First-principles data

1. monoclinic W5Ag2S12 (#3), neutral W vacancy (V_W), μ_W at the W-rich limit: r²SCAN+rVV10 formation energy 2.9 eV
2. monoclinic V3Mn2Cu2NaO12 (#15): DFT-r2SCAN density 4.16 g/cm³, energy above competing phases 3 meV/atom, cohesive energy 5.29 eV/atom
3. tetragonal Al5Ag2Mn9 (#99): DFT-r2SCAN bulk modulus 85 GPa
4. hexagonal Ni7Sc3B2 (#194), (10-10) surface, spin-restricted: DFT-PBEsol surface energy 2.2 J/m²
5. tetragonal AuTlS2 (#127): DFT-r2SCAN density 7.67 g/cm³, energy above competing phases 12 meV/atom, cohesive energy 3.10 eV/atom
6. tetragonal PbBe9Cu8Pd2 (#129), (001) surface: DFT-r2SCAN work function 4.2 eV
7. cubic Ti7N8 (#215): DFT-r2SCAN magnetic moment 0.0 μB per atom
8. hexagonal CoBaSi3O9 (#188): DFT-r2SCAN density 3.96 g/cm³, cohesive energy 5.93 eV/atom
9. orthorhombic Cu6RbO8 (#47): DFT-r2SCAN density 4.69 g/cm³, energy above competing phases 35 meV/atom, cohesive energy 3.91 eV/atom, states at Fermi level 0.22 per eV per atom
10. hexagonal AlTl4Br3Cl4 (#173), (13-40) surface: r²SCAN+rVV10 surface energy 0.2 J/m²
11. CaCoO(AsO4) (C2/c), no spin: DFT-r2SCAN density 4.70 g/cm³, cohesive energy 4.84 eV/atom, states at Fermi level 0.122 per eV per atom
12. rhombohedral Yb2Sr6As2Te5 (#166): r²SCAN+rVV10 volume 35 Å³ per atom
13. tetragonal Co5Ti (#123), H in an interstitial position (H_i): DFT-r2SCAN binding energy of one added H atom 0.13 eV, volume that one added H atom takes up 1.0 Å³, change of the cell's net moment with one H atom added -0.97 μB, net moment lost on adding one H atom 0.97 μB
14. monoclinic HfSc2MgCa2O8 (#14): HSEsol formation energy -3.5 eV per atom
15. Zn3Si5C2N6 (I-43m), (321) surface: DFT-r2SCAN (remark: may be polar) surface energy 2.9 J/m²
16. Ti5Al7 (C2/m), (112) surface: DFT-r2SCAN surface energy 1.8 J/m²